Computed values

ruthenium aluminide (Pm-3m), Ir diffusing by the vacancy mechanism, substituting for Al, as a complex with a vacant Al site; r2SCAN (remark: in the lowest pair an atom of Ru has filled the Al vacancy and left its own site empty); Bader charge on Ir in the most stable configuration: -0.60 e; m_Ir, lowest-energy state: 0.18 μB; relaxation volume in the lowest-energy state: -0.9 Å3; d_min(Ir-Ru) in the lowest-energy configuration: 2.55 Å; d_min(Ir-Al) in the lowest-energy configuration: 2.84 Å
gas-phase dissociative ionization e⁻ + MnCp(CO)2(OH2) → MnCp(CO)(OH2) + CO⁺ + 2 e⁻; ωB97M-V//ωB97X-D3(BJ) (remark: not checked against measurements; the double hybrid and the other functionals disagree; a ground state's spin is unsure); thermodynamic threshold energy at 0 K: 15.39 eV
Zn monomer on Ru(0001); r2SCAN+rVV10 (remark: the program warned about an electronic state); shortest interatomic distance to Ru at the equilibrium adsorption site (lowest in energy): 2.54 Å; vertical distance above the outermost atom of the clean surface, at the minimum-energy site: 1.96 Å; Bader charge at the preferred adsorption site: 0.22 e; unsigned Hirshfeld spin moment of the adatom in its ground-state adsorption site: 0.00 μB; ΔE(hcp − fcc): -0.015 eV
zinc blende ZnS, Se incorporated on the S sublattice (SeS); r2SCAN; net atomic charge of Se from Bader analysis, defect charge state 0: -0.85 e
t-hafnia, vanadium incorporated on the Hf sublattice; HSE06 (remark: not converged with the cell's size; less sure for a partly filled d or f shell; the host's gap may be too narrow; this method missed its lab check); (3−/2−) triple acceptor level above the valence band: 5.63 eV; (3−/2−) triple acceptor level below the conduction band: 0.71 eV
copper (Fm-3m), periodically ordered alloy containing 1 Se_Cu per 16 Cu lattice sites, neutral Cu15Se cell of space group Im-3m, uniaxial tension along [110], other stress components relaxed; RPBE (remark: not checked against measurements; earlier instabilities weren't tested); ideal tensile strength (ITS, first local maximum in true stress): 3.62 GPa; engineering tensile strain at peak stress: 8.1 %; Δσ_ideal/σ_ideal(pure host): -18.2 %
unsupported 6-cation-layer Hf0.5Zr0.5O2 (001) slab cleaved from the antipolar Pbca phase, indexed on a 10.0 × 5.2 × 5.1 Å cell, Hf and Zr in alternate planes, bare, doped with 1 Ti for Hf per 53 Å² cell, dopants in the second cation layer; r2SCAN on r2SCAN+rVV10 geometries (remark: not checked against measurements; includes a lasting rearrangement of the host); dopant formation energy with rutile TiO2 as source and monoclinic HfO2 as sink: 0.263 eV per Ti; change in vacuum-level discontinuity on dopant incorporation (surface near the dopants minus remote surface): 0.77 eV
freestanding Hf0.5Zr0.5O2 membrane with (101) faces and 8 cation layers, derived from the polar oIII polymorph (Pca2_1), [001] polar axis, Hf and Zr on alternating atomic planes, NH3 adsorbed on both surfaces at 1 per 37 Å² each; r2SCAN+rVV10 (remark: not checked against measurements; it may have no barrier to the lower form; only metastable); cation interlayer relaxation Δd_7,8 vs. bulk (counted from the P+ surface): -7.4 %